Calculated properties

NiAl in Pm-3m, cubic (in shear on (110) along [001], other stresses relaxed) was studied in r²SCAN (remark: past the first instability in r2SCAN), where its lowest vibrational frequency of a small supercell strained 21% in shear (rigid translations removed, imaginary shown as negative) equals -1.75 THz.
Rh in Fm-3m, cubic (in biaxial tension in (100), equal strains in the plane, free along its normal) was studied in r²SCAN (remark: run without spin, though a magnetic state lies lower at the highest stress; past the first instability in r2SCAN), where its lowest phonon frequency at 8% biaxial strain (small-supercell wavevectors, translational modes excluded, negative if imaginary) equals -1.71 THz.
Within r²SCAN, TaN in P-6m2 (WC-type structure, in shear on (10-11) along [-12-10], other stresses relaxed) is found to have a lowest vibrational frequency of a small supercell strained 17.5% in shear (rigid translations removed, imaginary shown as negative) of 2.67 THz.
Within r²SCAN, LiNbO3 in R3c (LiNbO3-type structure, in compression along [2-1-10], other stresses relaxed) is found to have a minimum phonon frequency over q-points commensurate with a small supercell at a compressive strain of 14% (excluding acoustic modes at Γ, imaginary given as negative) of 2.47 THz.
PtAl2 in Fm-3m, cubic (fluorite-type structure, in shear on (001) along [100], other stresses relaxed) was studied in r²SCAN (remark: past the first instability in r2SCAN), where its lowest vibrational frequency of a small supercell strained 9.6% in shear (rigid translations removed, imaginary shown as negative) equals -1.17 THz.
Within r²SCAN, TiSi2 in Fddd, orthorhombic (C54 structure, axes b < a < c, in tension along [101], other stresses relaxed) is found to have a minimum phonon frequency over q-points commensurate with a small supercell at a tensile strain of 15% (excluding acoustic modes at Γ, imaginary given as negative) of 3.55 THz.
TiN in Fm-3m, cubic (under a constant hydrostatic pressure of 8 GPa, in shear on (110) along [1-10], other stresses relaxed, stress and strain counted from the hydrostatic state) was studied in r²SCAN (remark: past the first instability in r2SCAN), where its lowest vibrational frequency of a small supercell strained 14% in shear (rigid translations removed, imaginary shown as negative) equals -1.24 THz and its lowest vibrational frequency of a small supercell strained 17.5% in shear (rigid translations removed, imaginary shown as negative) equals -6.76 THz.
Within r²SCAN, Mo in Im-3m (in shear on (123) along [-1-11], other stresses relaxed) is found to have a lowest vibrational frequency of a small supercell strained 17.5% in shear (rigid translations removed, imaginary shown as negative) of 2.55 THz.
Ru in Fm-3m, cubic (in tension along [100], other stresses relaxed) was studied in r²SCAN, where its minimum phonon frequency over q-points commensurate with a small supercell at a tensile strain of 5% (excluding acoustic modes at Γ, imaginary given as negative) equals 2.37 THz.
Ge in Fd-3m, cubic (under a constant hydrostatic tension of 2 GPa, in tension along [111], other stresses relaxed, stress and strain counted from the hydrostatic state) was studied in r²SCAN, where its minimum phonon frequency over q-points commensurate with a small supercell at a tensile strain of 15% (excluding acoustic modes at Γ, imaginary given as negative) equals 2.14 THz.
RuSi in Pm-3m, cubic (in tension along [111], other stresses relaxed) was studied in r²SCAN (remark: past the first instability in r2SCAN), where its minimum phonon frequency over q-points commensurate with a small supercell at a tensile strain of 10% (excluding acoustic modes at Γ, imaginary given as negative) equals -2.66 THz and its minimum phonon frequency over q-points commensurate with a small supercell at a tensile strain of 17.5% (excluding acoustic modes at Γ, imaginary given as negative) equals -4.24 THz.
WSi2 in I4/mmm (C11b structure, in compression along [110], other stresses relaxed) was studied in r²SCAN, where its minimum phonon frequency over q-points commensurate with a small supercell at a compressive strain of 10% (excluding acoustic modes at Γ, imaginary given as negative) equals 3.53 THz and its minimum phonon frequency over q-points commensurate with a small supercell at a compressive strain of 14% (excluding acoustic modes at Γ, imaginary given as negative) equals 0.51 THz.
W in Im-3m (under a constant hydrostatic tension of 2 GPa, in tension along [100], other stresses relaxed, stress and strain counted from the hydrostatic state) was studied in r²SCAN, where its minimum phonon frequency over q-points commensurate with a small supercell at a tensile strain of 12.5% (excluding acoustic modes at Γ, imaginary given as negative) equals 2.24 THz.
TaC in Fm-3m, cubic (in tension along [100], other stresses relaxed) was studied in r²SCAN (remark: past the first instability in r2SCAN), where its minimum phonon frequency over q-points commensurate with a small supercell at a tensile strain of 7.5% (excluding acoustic modes at Γ, imaginary given as negative) equals -1.78 THz and its minimum phonon frequency over q-points commensurate with a small supercell at a tensile strain of 12.5% (excluding acoustic modes at Γ, imaginary given as negative) equals -3.33 THz.
Within r²SCAN, C in Fd-3m, cubic (under a constant hydrostatic pressure of 8 GPa, in tension along [111], other stresses relaxed, stress and strain counted from the hydrostatic state) is found to have a minimum phonon frequency over q-points commensurate with a small supercell at a tensile strain of 12.5% (excluding acoustic modes at Γ, imaginary given as negative) of 14.05 THz.
RuAl in Pm-3m (under a constant hydrostatic tension of 2 GPa, in tension along [100], other stresses relaxed, stress and strain counted from the hydrostatic state) was studied in r²SCAN, where its minimum phonon frequency over q-points commensurate with a small supercell at a tensile strain of 15% (excluding acoustic modes at Γ, imaginary given as negative) equals 1.81 THz.
Within r²SCAN, MgO in Fm-3m (in shear on (111) along [1-10], other stresses relaxed) is found to have a lowest vibrational frequency of a small supercell strained 14% in shear (rigid translations removed, imaginary shown as negative) of 3.45 THz.
ZrB2 in P6/mmm, hexagonal (AlB2-type structure, in shear on (0001) along [1-100], other stresses relaxed) was studied in r²SCAN (remark: past the first instability in r2SCAN), where its lowest vibrational frequency of a small supercell strained 24.5% in shear (rigid translations removed, imaginary shown as negative) equals -3.16 THz.
InP in F-43m, cubic (in shear on (111) along [1-10], other stresses relaxed) was studied in r²SCAN, where its lowest vibrational frequency of a small supercell strained 28% in shear (rigid translations removed, imaginary shown as negative) equals 1.22 THz.
GaAs in F-43m, cubic (under a constant hydrostatic tension of 2 GPa, in tension along [100], other stresses relaxed, stress and strain counted from the hydrostatic state) was studied in r²SCAN, where its minimum phonon frequency over q-points commensurate with a small supercell at a tensile strain of 27.5% (excluding acoustic modes at Γ, imaginary given as negative) equals 1.56 THz.
Within r²SCAN, Al in Fm-3m, cubic (in shear on (001) along [100], other stresses relaxed) is found to have a lowest vibrational frequency of a small supercell strained 10.5% in shear (rigid translations removed, imaginary shown as negative) of 3.01 THz and a lowest vibrational frequency of a small supercell strained 14% in shear (rigid translations removed, imaginary shown as negative) of 2.10 THz.
BAs in F-43m, cubic (in tension along [100], other stresses relaxed) was studied in r²SCAN, where its minimum phonon frequency over q-points commensurate with a small supercell at a tensile strain of 27.5% (excluding acoustic modes at Γ, imaginary given as negative) equals 3.37 THz.
CoSi2 in Fm-3m, cubic (fluorite-type structure, in biaxial tension in (110), equal strains in the plane, free along its normal) was studied in r²SCAN (remark: past the first instability in r2SCAN), where its lowest phonon frequency at 6% biaxial strain (small-supercell wavevectors, translational modes excluded, negative if imaginary) equals -2.75 THz, its lowest phonon frequency at 8% biaxial strain (small-supercell wavevectors, translational modes excluded, negative if imaginary) equals -4.22 THz and its lowest phonon frequency at 13.5% biaxial strain (small-supercell wavevectors, translational modes excluded, negative if imaginary) equals -5.47 THz.
BN in F-43m (in tension along [100], other stresses relaxed) was studied in r²SCAN, where its minimum phonon frequency over q-points commensurate with a small supercell at a tensile strain of 22.5% (excluding acoustic modes at Γ, imaginary given as negative) equals 12.05 THz and its minimum phonon frequency over q-points commensurate with a small supercell at a tensile strain of 25% (excluding acoustic modes at Γ, imaginary given as negative) equals 9.06 THz.